Simulation summary

1. RbLiCdS2 (I-4m2): DFT (PBEsol) formation energy -1.07 eV/atom
2. Be2CuInS4 (I-42m): DFT (r2SCAN) formation energy -0.90 eV/atom
3. tetragonal Cu2TlAlSe4 (I-42m): DFT (PBEsol) formation energy -0.39 eV/atom
4. orthorhombic RuTaCN (Amm2): PET-OMat-S (machine-learned potential) formation energy -0.13 eV/atom
5. In2Ga5P7 (I-4m2): DFT (r2SCAN) formation energy -0.46 eV/atom
6. cubic TaInF6 (Fm-3m): WC formation energy -2.87 eV/atom
7. In6P3Sb2As (C2/m): DFT (PBEsol) formation energy -0.01 eV/atom
8. orthorhombic Pb3Se4 (Pbam): optB88-vdW (remark: doubtful: it includes the strain energy of another functional's geometry) formation energy -0.34 eV/atom
9. rhombohedral MgZrP2 (R-3m): PET-OMAD-S (machine-learned potential) formation energy -0.96 eV/atom
10. orthorhombic MgCd3O4 (Cmmm): DFT (r2SCAN) formation energy -1.62 eV/atom
11. cubic MgZn3S4 (P-43m): DFT (PBEsol) formation energy -0.97 eV/atom
12. hexagonal MoNb2N3 (P63/mmc): DFT (PBEsol) formation energy -0.97 eV/atom
13. tetragonal Nb2FePtSn2 (I-42d): hybrid DFT (HSE06) formation energy -0.27 eV/atom
14. rhombohedral PdAl4Si (R-3m): revTPSS (remark: doubtful: it includes the strain energy of another functional's geometry) formation energy -0.24 eV/atom
15. Pb3GeO (Imma): BEEF-vdW formation energy -0.25 eV/atom
16. Rb4Pt2S2TeSe (Cm): DFT (PBEsol) formation energy -0.87 eV/atom
17. orthorhombic Lu2Co2Al (Immm): optB88-vdW (remark: doubtful: it includes the strain energy of another functional's geometry) formation energy -0.50 eV/atom
18. cubic ErMnCo4 (F-43m): PET-OMat-S (machine-learned potential) formation energy -0.12 eV/atom
19. rhombohedral LaInS2 (R-3m): WC formation energy -1.55 eV/atom
20. tetragonal Ba2Sr2P2O (I4/mmm): DFT (PBEsol) formation energy -1.61 eV/atom
21. tetragonal Ca2NF (I41/amd): SCAN (remark: doubtful: it includes the strain energy of another functional's geometry) formation energy -2.30 eV/atom
22. rhombohedral SrBi2Sc2O7 (R32): DFT (r2SCAN) formation energy -2.51 eV/atom
23. tetragonal NaIn2ClBr2 (I4/mmm): DFT (r2SCAN) formation energy -1.19 eV/atom
24. rhombohedral Al2PbBr6 (R3): r2SCAN+D3(BJ) formation energy -1.24 eV/atom
25. orthorhombic GaAlSb2 (Pmm2): DFT (PBEsol) formation energy -0.11 eV/atom
26. trigonal CsLiGeF6 (P312): WC formation energy -2.76 eV/atom
27. tetragonal AgZn2InSe4 (I-42m): SevenNet-0 (machine-learned potential) formation energy -0.56 eV/atom
28. rhombohedral Sc2TeSe (R3m): DFT (r2SCAN) formation energy -1.59 eV/atom
29. monoclinic HfTe3 (P21/m): rVV10 formation energy -0.56 eV/atom
30. Pt4ZnCuAl2 (Cmmm): DFT (PBEsol) formation energy -0.77 eV/atom
31. tetragonal V5RhSi2 (P-4m2): hybrid DFT (HSE06) (remark: doubtful: it includes the strain energy of another functional's geometry) formation energy -0.69 eV/atom
32. cubic Zn2Si (Fm-3m): DFT (PBEsol) formation energy 0.11 eV/atom